DFT results

Al16Rh7Ti6 (Fm-3m, no. 225), neutral Ti vacancy, 29-atom supercell by LDA => electronic density of states near the Fermi level (within about 0.4 eV) 0.632 states/eV per atom
In5Ir (I4/mcm, no. 140) by optB88-vdW => electronic density of states near the Fermi level (within about 0.4 eV) 0.368 states/eV per atom